| Compound | Space group | Theory | Remark | Debye temperature from elastic constants [K] |
|---|---|---|---|---|
| BaSrSn2Se4 | P2/m | PBEsol | - | 230.6 |
| HfAgGa | P-6m2 | PBEsol | - | 307.8 |
| Au2SnSb | R-3m | HSE12s | - | 143.1 |
| VZn2 | P6/mmm | PBEsol | not the ground state; doubtful | 492.7 |
| Ca3BBiO3 | P63/mmc | PBEsol | - | 384.4 |
| Pb3Zn2HgTe6 | C2/m | PBEsol | - | 153.3 |
| D022 MoNi3 | - | PBEsol | - | 488.8 |
| LuOH | R-3m | HSE06 | - | 387.9 |
| MgCd2ZnSe4 | P3m1 | PBEsol | - | 205.4 |
| MgCd5S4Se2 | Cm | SevenNet-0 (machine-learned potential) | - | 198.2 |
| Ga3Al2N4P | Cm | PET-OMat-S (machine-learned potential) | - | 600.6 |
| Ba4BiTe2Br | I4/mmm | GAM | - | 153.4 |